Formula, Space group, Functional, Density of states within about 0.2 eV of the Fermi level [states/eV per atom]
MgSc₃O, Cmmm, GGA-PBEsol, 0.632
Pd2Pb, P63/mmc, WC, 0.511